First-principles data

When BeSiO3 (Pbcm) is calculated with r²SCAN, the theoretical density is 2.70 g/cm^3, the E_hull (compound itself excluded from the hull) is 25 meV/atom and the E_coh is 6.39 eV/atom.